{"formula": "OH-terminated α-Al2O3(0001) with a bridging-OH coverage of 15.3 per nm²", "case": "reaction O-H* + MgCp2 → O-Mg(C5H5)* + CpH (first ligand exchange), lateral cell area of 1.37 nm²", "xc": "transition-state theory on rev-vdW-DF2//r²SCAN+rVV10", "remark": "r2SCAN+rVV10 missed its lab check on barriers; a higher saddle may lie on the way", "log10 of the rate constant in s⁻¹ from the adsorbed state at 100 °C": 0.9, "log10 of the rate constant in s⁻¹ from the adsorbed state at 200 °C": 3.4, "log10 of the rate constant in s⁻¹ from the adsorbed state at 300 °C": 5.0, "log10 of the rate constant in s⁻¹ from the adsorbed state at 400 °C": 6.1}